Computed values

When TlSr2YCl8 in P2/m, No. 10 is calculated with r²SCAN+rVV10, the formation enthalpy is -2.50 eV per atom.

When U3Ni4P4 in Immm, No. 71 is calculated with r²SCAN, the formation enthalpy is -0.95 eV per atom.

We ran r²SCAN on ScCuIn in P-6m2, No. 187 and found that its formation enthalpy is -0.36 eV per atom.

When Zr4TiCu in P4/mmm, No. 123 is calculated with r²SCAN, the formation enthalpy is -0.01 eV per atom.

We ran r²SCAN on Sc2Fe2B2C in C2/m, No. 12 and found that its formation enthalpy is -0.43 eV per atom.

We ran r²SCAN+U+rVV10 on NiI3 in C2/m, No. 12 and found that its formation enthalpy is -0.10 eV per atom.

When SrPb2CdF8 in Pmmm, No. 47 is calculated with r²SCAN, the formation enthalpy is -2.95 eV per atom.

We ran r²SCAN+rVV10 on K2BaPaTe4 in P2/m, No. 10 and found that its formation enthalpy is -1.46 eV per atom.

We ran r²SCAN+rVV10 on C18H18N2O2 in P-1, No. 2 and found that its formation enthalpy is -0.14 eV per atom.

We ran r²SCAN on Mn2Co4Ga2C in I4/mmm, No. 139 and found that its formation enthalpy is -0.16 eV per atom.

When CoNi2InB in P4/mmm is calculated with r²SCAN, the formation enthalpy is -0.13 eV per atom.

We ran r²SCAN on Cs2PtH4 in P42/mnm, No. 136 and found that its formation enthalpy is -0.49 eV per atom.

We ran r²SCAN on Sr3Ag2Al4 in C2/m, No. 12 and found that its formation enthalpy is -0.25 eV per atom.

We ran r²SCAN+rVV10 on HgCdPCl2 in C2/m, No. 12 and found that its formation enthalpy is -0.84 eV per atom.

We ran r²SCAN on Ti2Mn2IrPtAl2 in P-4m2 and found that its formation enthalpy is -0.73 eV per atom.

When Tl3Nd2TbTe6 in C2/m, No. 12 is calculated with r²SCAN+rVV10, the formation enthalpy is -1.25 eV per atom.

We ran r²SCAN on Ca2Mg2Pd15 in R-3m and found that its formation enthalpy is -0.38 eV per atom.

We ran r²SCAN on TiAgZnIn in P4mm and found that its formation enthalpy is -0.14 eV per atom.

When C13H13NO3 in P21 is calculated with r²SCAN+rVV10, the formation enthalpy is -0.18 eV per atom.

When Sn2Se3 in Pnma, No. 62 is calculated with r²SCAN+rVV10, the formation enthalpy is -0.45 eV per atom.

When RbK3Mg2Ge2 in Pm, No. 6 is calculated with r²SCAN, the formation enthalpy is -0.15 eV per atom.

When Sr3Pt4In4 in Immm, No. 71 is calculated with r²SCAN, the formation enthalpy is -0.85 eV per atom.

When La3Se2S in Immm, No. 71 is calculated with r²SCAN+rVV10, the formation enthalpy is -2.33 eV per atom.

When CH4FrN3 in Pnma, No. 62 is calculated with r²SCAN+rVV10, the formation enthalpy is -0.39 eV per atom.

When Y3GeTe2 in Immm, No. 71 is calculated with r²SCAN+rVV10, the formation enthalpy is -1.51 eV per atom.

When LaTiS3 in Pnma, No. 62 is calculated with r²SCAN, the formation enthalpy is -2.06 eV per atom.

We ran r²SCAN on Y2RuAl in P4/mmm, No. 123 and found that its formation enthalpy is -0.42 eV per atom.

We ran r²SCAN on MgGa6Al3 in P21/m, No. 11 and found that its formation enthalpy is 0.06 eV per atom.

We ran r²SCAN+rVV10 on Li2AgBr2Cl in Cmc21 and found that its formation enthalpy is -1.37 eV per atom.

We ran r²SCAN on 4H-Ge and found that its formation enthalpy is 0.01 eV per atom.

When PtCu2Zn6 in P-3m1 is calculated with r²SCAN, the formation enthalpy is -0.19 eV per atom.

When BaLa3Al2 in Pmc21, No. 26 is calculated with r²SCAN, the formation enthalpy is -0.23 eV per atom.